1. La2Ir3CuGa4 intermetallic (P-4m2), under biaxial strain of +2% in the (110) plane, other dimensions fixed: r²SCAN+SOC computed bandgap 0.00 eV
2. TiPdAu6 intermetallic (C2/m): MGGAC computed bandgap 0.00 eV
3. Ti6Nb3FeRu2 (Cmmm): HSE06 computed bandgap 0.00 eV
4. AgGaS2 (Amm2), on the lattice of AgInS2: HSE06 computed bandgap 0.00 eV; vs measured: unstrained AgGaS2 (chalcopyrite, I-42d): band gap 2.76 eV
5. NaHgPS4 (I-4): HSE06 computed bandgap 3.28 eV
6. Ba5AuZn4 intermetallic (P4/mmm), -0.75% [100] uniaxial strain: BEEF-vdW computed bandgap 0.00 eV
7. C4H3N3 (Pc), P = 3 GPa: optB88-vdW computed bandgap 4.12 eV
8. Na2CdSiSeS3 (Cmc21): HSE06 computed bandgap 3.27 eV
9. As2Ga2S3Te3 (R3m), under biaxial strain of +1% in the (0001) plane, other dimensions fixed: rev-vdW-DF2 computed bandgap 0.00 eV
10. TiZrVTe6 (Cm), on the lattice of HfZrVTe6: PBEsol+DMFT computed bandgap 0.00 eV
11. TaCu5Al4 (P4/mmm): GGA-PBEsol computed bandgap 0.00 eV
12. PdSiS2Se (C2/m): LDA computed bandgap 0.91 eV